pair of neutral Y and Sb atoms in vacuum, head-on approach along the lowest potential curve found, at the stated c.m. energy by scalar-relativistic ωB97M-V (remark: not checked against measurements) → r$_{min}$(E = 1 eV) 2.129 angstrom, r$_{min}$(E = 3 eV) 2.027 angstrom, r$_{min}$(E = 10 eV) 1.817 angstrom, r$_{min}$(E = 30 eV) 1.548 angstrom, r$_{min}$(E = 100 eV) 1.230 angstrom, r$_{min}$(E = 300 eV) 0.950 angstrom
pair of neutral He and Bi atoms in vacuum, head-on approach along the lowest potential curve found, at the stated c.m. energy by scalar-relativistic MP2 (remark: not checked against measurements) → r$_{min}$(E = 300 eV) 0.500 angstrom, r$_{min}$(E = 1000 eV) 0.3156 angstrom, r$_{min}$(E = 3000 eV) 0.1904 angstrom
isolated neutral Pd–Pd diatomic system, head-on approach along the lowest potential curve found, at the stated c.m. energy by scalar-relativistic PBE0 (remark: not checked against measurements) → r$_{min}$(E = 1 eV) 2.016 angstrom, r$_{min}$(E = 3 eV) 1.875 angstrom, r$_{min}$(E = 10 eV) 1.659 angstrom, r$_{min}$(E = 30 eV) 1.436 angstrom, r$_{min}$(E = 100 eV) 1.169 angstrom, r$_{min}$(E = 300 eV) 0.926 angstrom
pair of neutral P and Mo atoms in vacuum, head-on approach along the lowest potential curve found, at the stated c.m. energy by scalar-relativistic ωB97M-V (remark: not checked against measurements) → r$_{min}$(E = 1 eV) 1.676 angstrom, r$_{min}$(E = 3 eV) 1.613 angstrom, r$_{min}$(E = 10 eV) 1.470 angstrom, r$_{min}$(E = 30 eV) 1.273 angstrom, r$_{min}$(E = 100 eV) 1.015 angstrom, r$_{min}$(E = 300 eV) 0.773 angstrom
pair of neutral Mn and Br atoms in vacuum, head-on approach along the lowest potential curve found, at the stated c.m. energy by scalar-relativistic ωB97M-V (remark: not checked against measurements) → r$_{min}$(E = 1000 eV) 0.561 angstrom, r$_{min}$(E = 3000 eV) 0.390 angstrom
isolated neutral Tl–Tl diatomic system, head-on approach along the lowest potential curve found, at the stated c.m. energy by scalar-relativistic CCSD(T) (remark: not checked against measurements; lacks spin-orbit coupling, which matters here) → r$_{min}$(E = 1 eV) 2.247 angstrom, r$_{min}$(E = 3 eV) 2.097 angstrom, r$_{min}$(E = 10 eV) 1.864 angstrom, r$_{min}$(E = 30 eV) 1.618 angstrom, r$_{min}$(E = 100 eV) 1.338 angstrom
pair of neutral C and Sb atoms in vacuum, head-on approach along the lowest potential curve found, at the stated c.m. energy by scalar-relativistic ωB97M-V (remark: not checked against measurements) → r$_{min}$(E = 1 eV) 1.498 angstrom, r$_{min}$(E = 3 eV) 1.441 angstrom, r$_{min}$(E = 10 eV) 1.313 angstrom, r$_{min}$(E = 30 eV) 1.128 angstrom, r$_{min}$(E = 100 eV) 0.868 angstrom, r$_{min}$(E = 300 eV) 0.642 angstrom
pair of neutral Cs and Pb atoms in vacuum, head-on approach along the lowest potential curve found, at the stated c.m. energy by scalar-relativistic Hartree-Fock (remark: not checked against measurements) → r$_{min}$(E = 300 eV) 1.070 angstrom, r$_{min}$(E = 1000 eV) 0.798 angstrom, r$_{min}$(E = 3000 eV) 0.583 angstrom
pair of neutral Ag and Te atoms in vacuum, head-on approach along the lowest potential curve found, at the stated c.m. energy by scalar-relativistic r2SCAN (remark: not checked against measurements) → r$_{min}$(E = 1000 eV) 0.723 angstrom, r$_{min}$(E = 3000 eV) 0.523 angstrom
an isolated pair of neutral Sc and Br atoms, lowest electronic state found, head-on collision, by centre-of-mass energy by scalar-relativistic LDA (remark: not checked against measurements) → r$_{min}$(E = 1000 eV) 0.542 angstrom, r$_{min}$(E = 3000 eV) 0.3759 angstrom
pair of neutral Zn and Ge atoms in vacuum, head-on approach along the lowest potential curve found, at the stated c.m. energy by scalar-relativistic MP2 (remark: not checked against measurements) → r$_{min}$(E = 1 eV) 1.868 angstrom, r$_{min}$(E = 3 eV) 1.726 angstrom, r$_{min}$(E = 10 eV) 1.498 angstrom, r$_{min}$(E = 30 eV) 1.256 angstrom, r$_{min}$(E = 100 eV) 1.003 angstrom, r$_{min}$(E = 300 eV) 0.795 angstrom
pair of neutral Cr and Au atoms in vacuum, head-on approach along the lowest potential curve found, at the stated c.m. energy by scalar-relativistic PBE0 (remark: not checked against measurements) → r$_{min}$(E = 1 eV) 1.909 angstrom, r$_{min}$(E = 3 eV) 1.805 angstrom, r$_{min}$(E = 10 eV) 1.608 angstrom, r$_{min}$(E = 30 eV) 1.376 angstrom, r$_{min}$(E = 100 eV) 1.098 angstrom, r$_{min}$(E = 300 eV) 0.867 angstrom
pair of neutral Na and Zn atoms in vacuum, head-on approach along the lowest potential curve found, at the stated c.m. energy by scalar-relativistic MP2 (remark: not checked against measurements) → r$_{min}$(E = 1 eV) 2.203 angstrom, r$_{min}$(E = 3 eV) 1.837 angstrom, r$_{min}$(E = 10 eV) 1.432 angstrom, r$_{min}$(E = 30 eV) 1.133 angstrom, r$_{min}$(E = 100 eV) 0.874 angstrom, r$_{min}$(E = 300 eV) 0.647 angstrom
pair of neutral Y and Nb atoms in vacuum, head-on approach along the lowest potential curve found, at the stated c.m. energy by scalar-relativistic LDA (remark: not checked against measurements) → r$_{min}$(E = 1 eV) 1.752 angstrom, r$_{min}$(E = 3 eV) 1.694 angstrom, r$_{min}$(E = 10 eV) 1.568 angstrom, r$_{min}$(E = 30 eV) 1.389 angstrom, r$_{min}$(E = 100 eV) 1.141 angstrom, r$_{min}$(E = 300 eV) 0.904 angstrom
an isolated pair of neutral Ar and Sb atoms, lowest electronic state found, head-on collision, by centre-of-mass energy by scalar-relativistic MP2 (remark: not checked against measurements) → r$_{min}$(E = 1 eV) 2.656 angstrom, r$_{min}$(E = 3 eV) 2.210 angstrom, r$_{min}$(E = 10 eV) 1.766 angstrom, r$_{min}$(E = 30 eV) 1.457 angstrom, r$_{min}$(E = 100 eV) 1.130 angstrom, r$_{min}$(E = 300 eV) 0.844 angstrom
an isolated pair of neutral Mg and Au atoms, lowest electronic state found, head-on collision, by centre-of-mass energy by scalar-relativistic Hartree-Fock (remark: not checked against measurements) → r$_{min}$(E = 1000 eV) 0.557 angstrom, r$_{min}$(E = 3000 eV) 0.3853 angstrom